V5C2 [C2/m], (15-2) surface / DFT-r2SCAN / surface energy 3.1 J/m2
Ca2Ga3(010) [Cmcm] / DFT-r2SCAN / adsorption energy of whole H2 in r2SCAN -0.05 eV
LaAlO3 [Imma] / DFT-r2SCAN / formation energy -3.6 eV/atom [experiment: La2Al2O6 (R-3c): formation enthalpy = -3588 kJ/mol (298 K)]
La2Sc2O [P4/mmm] / r2SCAN+rVV10 / formation energy -1.3 eV/atom
La3BiS6 [R-3] / DFT-r2SCAN / density 4.57 g/cm³ / energy above competing phases 44 meV/atom / cohesive energy 5.12 eV/atom
Sc2VTe4 [C2/m] / DFT-r2SCAN / largest atomic moment 2.50 μB / magnetisation 0.00 T / lead of parallel spins over the best other order -23 meV per magnetic atom
Ca7PbMo8O32 [I-4] / DFT-r2SCAN / shear modulus 38 GPa / Young's modulus 100 GPa
EuGeBr [P-3m1] / r2SCAN+rVV10 / exfoliation energy 12.9 meV/Å²